Formula & Space group & Theory & Volume [Å³ per atom] \\
\hline
monoclinic ordered CuAs1.5P0.5 & Pc & r2SCAN & 18.6 \\
orthorhombic NPdZr2 & Cmcm & PBEsol & 15.1 \\